Simulation summary

At the PBEsol on rescaled r²SCAN geometries level, B bound to the Co vacancy in cobalt disilicide (Fm$\bar{3}$m, no. 225) (remark: not checked against measurements; the lowest interstitial has a host atom off its site, which may take a high barrier to reach; in the undisturbed crystal it would dissolve less, bind to vacancies much more strongly and perhaps move faster) shows a common logarithm of the vacancy content per matrix atom that puts half of the B in B–vacancy complexes at 100 °C of -17.9, a common logarithm of the vacancy content per matrix atom that puts half of the B in B–vacancy complexes at 400 °C of -9.8 and a common logarithm of the vacancy content per matrix atom that puts half of the B in B–vacancy complexes at 800 °C of -6.0.